| Formula | Space group | Theory | Result |
|---|---|---|---|
| Ba2Ti5O9 | Pmm2 | r2SCAN+U | energy separation to the next valence band of the same spin 0.20 eV |
| TaCu₂LaRa₂O₈ | P4/mmm | DFT (r2SCAN) | energy separation to the next valence band of the same spin 0.00 eV |
| Pu₃LiRb₄O₁₂ | Fmm2 | DFT (r2SCAN) | energy separation to the next valence band of the same spin 0.18 eV |
| OsCl₃F | Pmma | r2SCAN+rVV10 | energy separation to the next valence band of the same spin 0.00 eV |
| CrGaNiO₄ | Imma | r2SCAN+U | energy separation to the next valence band of the same spin 0.24 eV |
| MnLi₂Ge₃O₈ | R-3m | r2SCAN+U | energy separation to the next valence band of the same spin 0.00 eV |
| PuHBr₂ | P6₃/mmc | r2SCAN+rVV10 | energy separation to the next valence band of the same spin 0.00 eV |
| Tl2PbPuS4 | P2/m | r2SCAN+rVV10 | energy separation to the next valence band of the same spin 0.62 eV |
| YbNa₃Br₆ | C2 | r2SCAN+rVV10 | energy separation to the next valence band of the same spin 0.00 eV |
| OsBr₂Cl₂ | Cmmm | r2SCAN+rVV10 | energy separation to the next valence band of the same spin 0.30 eV |
| NaNiZr2F11 | C2/m | r2SCAN+U | energy separation to the next valence band of the same spin 0.00 eV |
| AgRuF5 | C2/c | DFT (r2SCAN) | energy separation to the next valence band of the same spin 0.00 eV |
| Mn₂SiO₅ | Pnnm | r2SCAN+U | energy separation to the next valence band of the same spin 0.06 eV |
| MnCaCs₂Cl₆ | Fm-3m | r2SCAN+U+rVV10 | energy separation to the next valence band of the same spin 0.00 eV |
| Ir(HF2)F4 | C2/m | r2SCAN+rVV10 | energy separation to the next valence band of the same spin 0.41 eV |
| Mo₂NpLiO₈ | C2 | DFT (r2SCAN) | energy separation to the next valence band of the same spin 0.01 eV |
| PuPaCsO₆ | Imma | DFT (r2SCAN) | energy separation to the next valence band of the same spin 0.01 eV |
| CsTiPo2 | C2/c | r2SCAN+rVV10 | energy separation to the next valence band of the same spin 0.01 eV |
| MoCaO₃ | C2/c | r2SCAN+U | energy separation to the next valence band of the same spin 0.07 eV |
| TcLi₄O₄ | P-1 | DFT (r2SCAN) | energy separation to the next valence band of the same spin 0.18 eV |
| MnK₂RbH₆ | Fm-3m | DFT (r2SCAN) | energy separation to the next valence band of the same spin 1.37 eV |
| InCuF₆ | R-3 | DFT (r2SCAN) | energy separation to the next valence band of the same spin 0.00 eV |
| Cu2(SO4)3 | R-3 | DFT (r2SCAN) | energy separation to the next valence band of the same spin 0.00 eV; energy separation between the spin-up and spin-down valence-band maxima 0.07 eV |
| Fe₂Pr₂O₃S₂ | I4/mmm | DFT (r2SCAN) | energy separation to the next valence band of the same spin 0.16 eV |